Computed values

GaAl₃P₃As [R3m], at the lattice parameters of GaAl₃P₃Sb | HISS+SOC | computed Eg: 2.32 eV
NpSi₂ [C2/c], biaxial ε∥ = +1.5%, (001) plane | HSE | computed Eg: 0.00 eV